Calculated properties

Calculations on the (100) surface of Ru4NiSi5 (C2/m) (17.6 Å film) with r²SCAN yield an E_vac − E_F of 4.90 eV.

Calculations on the (10-10) ZrIrP surface (No. 189) (film thickness 5.5 Å) with r²SCAN+SOC yield an E_vac − E_F of 3.54 eV.

With r²SCAN, we obtain for a (10-10) film of VIrGa (about 12 Å thick (on the ordered crystal's own axes)) an E_vac − E_F of 4.66 eV.

With r²SCAN, we obtain for the (100) Fe8Al2Si surface (No. 12) (film thickness 10.0 Å) an E_vac − E_F of 4.07 eV.

With LDA, we obtain for a neutral vanadium vacancy in a sheet of HfVS2Se2 (36-atom host supercell) (remark: doubtful) an E_vac − E_F of 5.85 eV.

Calculations on the (100) MoRu surface (No. 5) (film thickness 10.5 Å) with vdW-DF-cx yield an E_vac − E_F of 4.03 eV.

With PBEsol, we obtain for the (110) surface of Au3Ag2 (P4/m) (18.0 Å film) an E_vac − E_F of 4.67 eV.

With r²SCAN+SOC, we obtain for the (100) TiPdAu surface (No. 107) (film thickness 8.3 Å) an E_vac − E_F of 4.25 eV.

Calculations on the (110) Y3Ag2Al surface (No. 123) (film thickness 5.0 Å) with SOGGA yield an E_vac − E_F of 3.26 eV.

Calculations on the (110) Al4Si surface (No. 87) (film thickness 13.2 Å) with LDA yield an E_vac − E_F of 4.31 eV.

Calculations on the (0001) surface of Mg4NiCu2 (R-3m) (21.0 Å film) with HISS yield an E_vac − E_F of 3.39 eV.

With r²SCAN, we obtain for the (10-10) Sr6ZnBi2 surface (No. 189) (film thickness 15.3 Å) an E_vac − E_F of 2.51 eV.

Calculations on the (010) surface of VWAsP (Pmn21) (11.4 Å film) with r²SCAN+SOC yield an E_vac − E_F of 4.86 eV.

Calculations on the (110) V9Mo2 surface (No. 12) (film thickness 11.9 Å) with r²SCAN yield an E_vac − E_F of 4.11 eV.

With r²SCAN, we obtain for the (110) Mn3Co surface (No. 123) (film thickness 5.9 Å) (remark: doubtful) an E_vac − E_F of 4.19 eV.

Calculations on the (001) ZrCd surface (No. 129) (film thickness 8.9 Å) with HISS yield an E_vac − E_F of 3.88 eV.

Calculations on the (100) CaCo2P2 surface (No. 139) (film thickness 7.6 Å) with PBEsol yield an E_vac − E_F of 4.15 eV.

With PBEsol, we obtain for the (001) MnGa12 surface (No. 204) (film thickness 11.2 Å) an E_vac − E_F of 4.15 eV.

With PBEsol, we obtain for the (001) TiTaMo2 surface (No. 63) (film thickness 9.0 Å) an E_vac − E_F of 4.65 eV.

With mBEEF, we obtain for a thin film exposing the (110) face of TiPt2Al (approximately 8 Å thick, with Sn on the outermost Al sites) an E_vac − E_F of 4.53 eV.

With r²SCAN, we obtain for the (010) FeCo6Ga3 surface (No. 11) (film thickness 4.0 Å) an E_vac − E_F of 4.65 eV.

Calculations on the (10-11) V7W6 surface (No. 166) (film thickness 4.2 Å) with SG4 yield an E_vac − E_F of 4.25 eV.

With HSE03, we obtain for the (110) MnCo5 surface (No. 123) (film thickness 5.2 Å) (remark: doubtful) an E_vac − E_F of 4.17 eV.

Calculations on the (010) Sc2NiAs surface (No. 38) (film thickness 5.5 Å) with r²SCAN+rVV10 yield an E_vac − E_F of 3.94 eV.

Calculations on the (11-20) surface of NiAuSnSb (P3m1) (6.2 Å film) with optB86b-vdW yield an E_vac − E_F of 4.75 eV.

Calculations on the (10-10) surface of BaTiBi3 (P63/mmc) (6.5 Å film) with HSE06 yield an E_vac − E_F of 3.82 eV.

Calculations on a thin film exposing the (11-20) face of HfZrBiSb (approximately 10 Å thick, with As on the outermost Bi sites) with r²SCAN yield an E_vac − E_F of 3.96 eV.

With r²SCAN+D3(BJ), we obtain for the (100) BaSrRhO3 surface (No. 12) (film thickness 19.6 Å) an E_vac − E_F of 2.18 eV.

With HSE06, we obtain for the (100) surface of MoCoNi2Si5 (Imm2) (7.6 Å film) an E_vac − E_F of 4.45 eV.

Calculations on the (100) surface of Pd8Ag (I4/mmm) (8.3 Å film) with r²SCAN yield an E_vac − E_F of 4.60 eV.

With HSE06, we obtain for the (11-20) InAu2Sb surface (No. 166) (film thickness 4.2 Å) an E_vac − E_F of 4.13 eV.

With optPBE-vdW, we obtain for the (100) Mn5Ge surface (No. 65) (film thickness 7.4 Å) (remark: doubtful) an E_vac − E_F of 4.73 eV.